{"formula": "a-SiO₂ (4.1 OH/nm²)", "case": "inhibitor layer of benzoic acid (bound by PhCOOH + OH* → C7H5O2* + H2O), 1.45 nm² cell", "xc": "ωB97M-V//r2SCAN+rVV10", "remark": "r2SCAN+rVV10 missed its lab check on layers' densities and losses; one patch of a glass that a learned potential made; the slab has a lower form", "differential reaction energy per molecule between coverages of 0 and 0.7 nm⁻² [eV]": -0.41, "differential reaction energy per molecule between coverages of 0.7 and 1.4 nm⁻² [eV]": -0.18, "differential reaction energy per molecule between coverages of 1.4 and 2.1 nm⁻² [eV]": -0.04, "differential reaction energy per molecule between coverages of 2.1 and 2.8 nm⁻² [eV]": -0.08, "differential reaction energy per molecule between coverages of 2.8 and 3.4 nm⁻² [eV]": -0.04, "differential reaction energy per molecule between coverages of 3.4 and 4.1 nm⁻² [eV]": 0.32}
{"formula": "clean copper (111) surface", "case": "inhibitor layer of butanoic acid (bound by nPrCOOH → C4H7O2* + ½ H2), 1.48 nm² cell", "xc": "r2SCAN+rVV10", "remark": "this method missed its lab check on layers' densities and losses", "differential reaction energy per molecule between coverages of 0 and 0.7 nm⁻² [eV]": -0.94, "differential reaction energy per molecule between coverages of 0.7 and 1.3 nm⁻² [eV]": -1.03, "differential reaction energy per molecule between coverages of 1.3 and 2 nm⁻² [eV]": -0.98, "differential reaction energy per molecule between coverages of 2 and 2.7 nm⁻² [eV]": -1.12, "differential reaction energy per molecule between coverages of 2.7 and 3.4 nm⁻² [eV]": -1.04, "differential reaction energy per molecule between coverages of 3.4 and 4 nm⁻² [eV]": -1.07}
{"formula": "bare Mo(110) substrate", "case": "ordered monolayer of the alkyne C6H10 (R-C≡CH → RCC* + ½ H2, R = butyl)", "xc": "rev-vdW-DF2", "remark": "not checked against measurements; a small difference, which magnifies errors", "energy change per molecule added on taking the packing density from 3.58 to 4.09 per nm² (negative if energy is released) [eV]": -2.7, "energy change per molecule added on taking the packing density from 4.09 to 4.77 per nm² (negative if energy is released) [eV]": -3.5}
{"formula": "clean monoclinic HfO₂(001)", "case": "ordered monolayer of the amine C4H11N (R-NH2 → RNH2*, R = butyl)", "xc": "optB88-vdW on rev-vdW-DF2 geometries", "remark": "not checked against measurements; a small difference, which magnifies errors; at one density or more, includes a rearrangement of the surface", "energy change per molecule added on taking the packing density from 2.53 to 3.79 per nm² (negative if energy is released) [eV]": -1.6}